PBE0-D3(BJ) gives gaseous In(NEt2) a In-N distance (centre to ligand) of 2.115 Å, an intrinsic atomic orbital charge on the central In of 0.34 e and a Bader charge on the central In of 0.58 e.